Simulation summary

Compound  Symmetry  System  Method  Remark  Result  observed
MgGa5  P-62m  -  hybrid DFT (HSE06)  -  min. optical phonon freq. at Γ (imag. as negative) 44.79 cm^-1  -
Si2N2O  Cc  -  DFT (r2SCAN)  -  orientationally averaged electronic relative permittivity εr,∞ 3.356; n∞ (orientational average) 1.832  Si2N2O (sinoite, Cmc21): refractive index 1.74 (at 589 nm, least principal value)
InSbTe2Se  P21/m  -  r2SCAN+D3(BJ)  -  average volume per atom 34 Å^3/atom  -
Li2CrO2  P-3m1  -  r2SCAN+SOC  not the ground state  density of states within about 0.2 eV of the Fermi energy 0.186 states/eV per atom; max. atomic spin moment ms 2.888 μ_B; magnitude of the largest atomic orbital magnetic moment 0.026 μ_B  -
LiNbSe3  R3c  -  SCAN+rVV10  -  average volume per atom 22 Å^3/atom  -
SrPt2Hg3  P6/mmm  -  hybrid DFT (HSE06)  -  min. optical phonon freq. at Γ (imag. as negative) 28.62 cm^-1  -
GaAlSSe2  Cc  -1.5% biaxial strain in the (001) plane  hybrid DFT (HSE06)  -  calculated minimum direct band gap 3.275 eV; strain energy per atom 2.745 meV per atom; average in-plane normal stress (+ tensile, − compressive) -1.253 GPa  -
Ca2MgSe3  Immm  -  DFT (PBEsol)  doubtful  average electron effective mass 0.39 m₀  -
Mg2Sc2S2Se3  P-3m1  -  HSE06+D3  without LO-TO splitting  maximum zone-center phonon frequency (no LO-TO splitting) 481 cm^-1  -
Zr3STe5  P3m1  -  r2SCAN+rVV10  -  stiffness matrix element C33 35.76 GPa; stiffness matrix element C44 12.68 GPa; Poisson's ratio from the Hill-averaged bulk and shear moduli 0.216  -
ordered Sc0.5Al0.5N  R3m  -  DFT (PBEsol)  -  average volume per atom 12 Å^3/atom  -
YScCu2Te4  P2/m  -  DFT (r2SCAN)  -  heat of formation -1.0 eV per atom  -
Ta3AlC2 MAX phase  -  external pressure of 8 GPa  DFT (PBEsol)  -  density of states within about 0.4 eV of the Fermi energy 0.176 states/eV per atom  -
rock salt VC  -  applied [110]–[001] shear of +1.12%  GFN1-xTB (tight binding)  -  min. optical phonon freq. at Γ (imag. as negative) 426.6 cm^-1  -
CdGaSbS  R3m  -  DFT (r2SCAN)  -  calculated E_gap 0.5 eV  -
PdAl3  P2_1/m  -  hybrid DFT (HSE06)  doubtful: the k-mesh, or the interpolation on it, may be too coarse  density of states within about 0.2 eV of the Fermi energy 0.229 states/eV per atom  -